Simulation summary

## BiSb3Se4Te2, neutral missing Sb atom (site 3 of 3) in a sheet, 20 atoms per supercell
DFT-LDA results
computed width of the largest electronic gap close to EF: 0.444 eV
computed electronic gap between occupied and empty levels: 0.000 eV

## Sb2SSeTe (R3m), neutral Se-on-S antisite, 35-atom cell, from the pure elements
PBE+D3(BJ) results
formation enthalpy: 0.2 eV

## Hf2SSeTe2 (P3m1), S-site As, substituted fraction x = 1/4
PET-OMat-S (machine-learned potential) results
remark: doubtful: it includes the strain energy of another functional's geometry
energy of substitution: 1.9 eV

## AlGa2Ta (I-4m2)
PET-OMat-S (machine-learned potential) results
wavenumber of the lowest-lying optical phonon at the Brillouin zone centre (negative if imaginary): 97.71 1/cm

## GaAs (gallium arsenide), (110) film, ≈10-Å-thick layer
DFT (PBEsol) results
a-axis lattice constant: 4.023 Å
length of lattice vector b: 5.690 Å
mean nearest-neighbor separation: 2.443 Å
vertical height h between the lowest and highest atoms: 8.444 Å

## TaScH2 (Pmmm), -0.75% biaxial strain in the (001) plane, {001} in the parent tetragonal cell
optB88-vdW results
mean density of states in a window of roughly ±0.4 eV centred on EF: 0.397 states/eV per atom

## CdO (cadmium oxide) (Fm-3m), (001) surface, 11.9 Å thick film
DFT (PBEsol) results
remark: doubtful: it includes the strain energy of another functional's geometry
surface energy per unit area: 0.8 J/m2
lab value: CdO (Fm-3m): mean surface energy = 0.5 J/m² (rough surface enthalpy from heat of dissolution of powder, heat of solution calorimetry)

## AlGa2P3 (I-4m2)
DFT (PBEsol) results
atomic volume: 20 Å3/atom

## PbSrS2O8 (Pmc21)
MACE-MPA-0 (machine-learned potential) results
ΔHf: -2.0 eV atom⁻¹

## BaAl4 (I4/mmm), (100) surface, 9.0 Å film
DFT (PBEsol) results
remark: doubtful
mean density of states in a window of roughly ±0.2 eV centred on EF: 0.494 states/eV per atom

## Mo3Ge2Si4 (C2/m), (001) surface, 12.4 Å thick film
DFT (PBE) results
workfunction: 4.5 eV

## Bi2Ir (P21/c), (010) surface, 13.6 Å thick film
r²SCAN+SOC results
computed energy band gap: 0.0 eV
lab value: bulk Bi2Ir (monoclinic, P21/c): band gap = 0 eV (a metal, no gap)

## tetragonal LaVO4 (I41/amd), (110) surface, 7.9 Å film
r2SCAN meta-GGA results
electron affinity: 4.1 eV

## HfCoIrSi2 (Cmme), (110) surface, 9.5 Å film
WC results
net magnetic moment μ: 0.0 μB/atom

## Si5GeN8 (Cc), N-site C (site 8 of 8), substituted fraction x = 1/16
r2SCAN meta-GGA results
a-axis lattice constant: 7.818 Å
length of lattice vector b: 13.64 Å
unit-cell edge length c: 5.709 Å
average distance from the impurity site to the 3 nearest atoms: 1.815 Å
relative change in mean atomic volume: 1.372 %

## ScBSe3 (I-4m2), (100) surface, 3.6 Å thick film
DFT (PBEsol) results
surface energy per unit area: 0.5 J/m2

## half-Heusler TiPtGe (F-43m), (110) surface, 10.6 Å film
PBE+rVV10L results
electron affinity: 4.3 eV

## AgZr2 (I4/mmm), (001) surface, 6.1 Å film
DFT (PBEsol) results
workfunction: 3.8 eV

## Pt2HfSeS4Te (Cm)
optB88-vdW results
atomic volume: 23 Å3/atom

## TiMoS2Te2 (P3m1), neutral Mo-on-Te antisite (next to 3 Mo), 24-atom cell, from the pure elements
PET-MAD-S 1.6 (machine-learned potential) results
remark: doubtful: it includes the strain energy of another functional's geometry
formation enthalpy: 3.9 eV

## AuTlSe2 (I-4m2), (100) surface, 3.7 Å film
r²SCAN+rVV10 results
remark: doubtful: it includes the strain energy of another functional's geometry
surface energy per unit area: 0.3 J/m2

## GeNiSi (F-43m), (110) surface, 5.9 Å film
DFT (PBEsol) results
workfunction: 4.9 eV

## NbTaC2 (C2/m), (010) surface, 6.3 Å thick film
DFT (PBEsol) results
workfunction: 4.2 eV

## Hf2Ti3CN4 (R-3m), W substituting for Ti (site 2 of 2), 1 in 12
r2SCAN meta-GGA results
mean density of states in a window of roughly ±0.4 eV centred on EF: 0.364 states/eV per atom